Compound  Symmetry  System  Theory  Remark  Fermi contact hyperfine coupling a_iso of ¹⁷O [MHz]  ¹⁷O axial hyperfine parameter b with A∥ = a + 2b [MHz]  CQ(¹⁷O) [MHz]  net unpaired spin inside the atomic Voronoi polyhedron [electrons]
alpha-quartz SiO2  P3221  Al on Si's site next to F on O's site, charge +1, spin 1/2, about C1 symmetry, nucleus: O with 2 Si at 1.60 to 1.63 Å, 2.53 Å from the atom with the most spin  PBEsol on HSE06 geometries  HSE06, which gave the structure, may spread the hole too far  -5.35  -14.3  -4.36  0.088